Simulation summary

When an In atom (with a share of the trapped electrons; neighbours O at 2.12, 2.15, 2.19 and 2.23 Å; nearest metal In at 2.91 Å; 5.06 Å from the defect) at an O vacancy holding one H (charge -1; as H on metal; the missing O was bonded to 3 In and 1 Ga; nearest metals In at 1.9 Å, In at 2.0 Å, Ga at 2.1 Å, In at 2.7 Å and Ga at 3.7 Å) in amorphous In-Ga oxide (In:Ga = 3:1) is calculated with LAK ΔSCF on r²SCAN geometries (remark: not checked against measurements; a learned potential made the glass; it may ionize in a larger cell; metals trap two of the electrons, and in HSE06 such forms are almost never as stable as charge +1; without the cell's charged background, about 0.2 eV higher per unit of positive charge), the In 3d XPS binding energy shift vs. the mean over In atoms in the defect-free film is -0.30 eV.